DFT results

LDA on r²SCAN+rVV10 geometries predicts that a freestanding (101)-oriented tetragonal ZrO2 (P42/nmc) thin film with a thickness of 6 cation layers (indexed on a 3.6 × 3.6 × 5.2 Å cell, with 2 H2O taken up on each face, doped with 1 Sr for Zr and 1 O vacancy per 45 Å² cell, dopants in the second cation layer) (remark: the same calculation in r2SCAN+rVV10 missed its lab check; includes a lasting rearrangement of the host; includes a rearrangement of a face with the dopants in the middle) has a segregation energy relative to the film centre, negative if favourable of -0.824 eV per Sr. r²SCAN+rVV10 gives a free-standing TiO2(110) thin film (rutile, P42/mnm, 6 cation layers) (2x1 cell, bare film, Sr-doped at 1 Ti sites with 1 O vacancy, cell area 38 Å², dopants in the 2nd cation layer) (remark: this method missed its lab check) a segregation energy relative to the film centre, negative if favourable of -0.412 eV per Sr. r²SCAN on r²SCAN+rVV10 geometries gives an isolated slab with 6 metal-atom layers built from bulk P21/c Hf0.5Zr0.5O2 in the (111) orientation (Hf and Zr in alternate planes, bare, 1 Sr on Hf sites and 1 O vacancy per 49 Å² cell, dopants in the second cation layer) (remark: the same calculation in r2SCAN+rVV10 missed its lab check) a segregation energy relative to the film centre, negative if favourable of -1.290 eV per Sr.